Computed values

PET-OMat-S (machine-learned potential) run on In2Co3Te2 in R-3m finished: frequency of the lowest Γ-point optical mode (negative values denote imaginary frequencies) = -25.65 cm^-1
MACE-MPA-0 (machine-learned potential) run on Mg3PAs in Cmme finished: frequency of the lowest Γ-point optical mode (negative values denote imaginary frequencies) = -70.25 cm^-1
PBE+U run on FeNaCs2F6 in Fm-3m finished: frequency of the lowest Γ-point optical mode (negative values denote imaginary frequencies) = 79.04 cm^-1
PET-MAD-S 1.6 (machine-learned potential) run on TaVCSn in Pmm2 finished: frequency of the lowest Γ-point optical mode (negative values denote imaginary frequencies) = -87.57 cm^-1
DFT-LDA run on AlRu2Nb in P4/mmm, under +2.25% shear between [110] and [001] finished: frequency of the lowest Γ-point optical mode (negative values denote imaginary frequencies) = 159.6 cm^-1
PET-MAD-S 1.6 (machine-learned potential) run on B2 CdAu, +1.6% (001) biaxial strain finished: frequency of the lowest Γ-point optical mode (negative values denote imaginary frequencies) = 106.5 cm^-1
GGA-PBEsol run on SbAl3PAs3 in Pm finished: frequency of the lowest Γ-point optical mode (negative values denote imaginary frequencies) = 45.16 cm^-1
PET-OMat-S (machine-learned potential) run on MoSe2, sheet, +2.4% uniaxial strain in its plane, at right angles to a shortest lattice vector finished: frequency of the lowest Γ-point optical mode (negative values denote imaginary frequencies) = 159.9 cm^-1
DFT-LDA run on SnS in P-6m2 finished: frequency of the lowest Γ-point optical mode (negative values denote imaginary frequencies) = -84.89 cm^-1
GGA-PBE run on ZnPbSeTe in P3m1 finished: frequency of the lowest Γ-point optical mode (negative values denote imaginary frequencies) = 45.28 cm^-1
r²SCAN run on B4 magnesium sulphide finished: frequency of the lowest Γ-point optical mode (negative values denote imaginary frequencies) = 93.12 cm^-1
PBE+D3(BJ) run on AlB3N2P2 in Pmm2 finished: frequency of the lowest Γ-point optical mode (negative values denote imaginary frequencies) = -155.6 cm^-1